First-principles data

At the r2SCAN meta-GGA level, Sr5Au2O7 in C2/m shows a B_0 of 88 GPa.
According to r2SCAN+rVV10, KSnCl3 in Pnma has a B_0 of 23 GPa.
According to r2SCAN+rVV10, In2GaAlP4 in Pc has a B_0 of 80 GPa.
At the r2SCAN meta-GGA level, Mn3Pd in Pmmm shows a B_0 of 102 GPa.
At the r2SCAN meta-GGA level, CoAl3 in C2/m shows a B_0 of 131 GPa.
At the r2SCAN meta-GGA level, CsNb3O6 in R-3 shows a B_0 of 80 GPa.
At the r2SCAN meta-GGA level, Fe4BAs2 in I4/mcm shows a B_0 of 122 GPa.
According to r2SCAN meta-GGA, Sc6Al4N3 in Cmcm has a B_0 of 117 GPa.
At the r2SCAN meta-GGA level, Sr3LaTa3O11(O2) in P1 shows a B_0 of 136 GPa.
At the r2SCAN meta-GGA level, CuMg2BS4 in Pmn21 shows a B_0 of 77 GPa.
According to r2SCAN meta-GGA, CuNb3O8 in Cmcm has a B_0 of 49 GPa.
At the r2SCAN meta-GGA level, FeGaSiO5 in Pnma shows a B_0 of 149 GPa.
At the r2SCAN+rVV10 level, In2AsSe in P-3m1 shows a B_0 of 37 GPa.
According to r2SCAN+rVV10, TiTeO5 in P2_1/c has a B_0 of 141 GPa.
According to r2SCAN meta-GGA, MnFe2B in Pnma has a B_0 of 197 GPa.
According to r2SCAN+rVV10, IrIn20Sb19 in I-4 has a B_0 of 47 GPa.